Computed values

Compound & Symmetry & Case & Method & Calculated bandgap energy [eV] \\
\hline
Pb3SnMgTe5 & R3m & -2% uniaxial strain along [11-20] & HSE & 0.7 \\
Nd$_2$S$_2$Te & I4/mmm & - & HSE & 1.1 \\
C$_2$H$_6$N$_{10}$O$_2$ & P-1 & - & rVV10 & 3.1 \\
CH4N2Se & P4/nmm & - & GGA-PBEsol & 3.6 \\